compound	symmetry	case	method	calculated energy band gap [eV]	measured
AlCoMnTa	F-43m	at p = 4.5 GPa	DFT-HSE06	1.51	-
Mg2Ge4Te3Se3	Cm	-	evGW@r2SCAN	0.77	-
Au5Ti	P-62m	lattice parameters set to ScAu5 values	DFT-HSE06	0.00	-
PdCoTiZr	P4mm	-	DFT-HSE06	0.00	-
Ga2ZnCuBa2	P-6m2	-	LDA+SOC	0.00	-
krypton	Pm-3n	-	RS-DDH	11.74	Kr (solid, Fm-3m): band gap = 11.7 eV
SnSi5C6	P-4m2	-	DFT-HSE06	1.93	-
TiSSe	Pmn21	lattice parameters set to SnSSe values	HSE06+D3(BJ)	1.09	-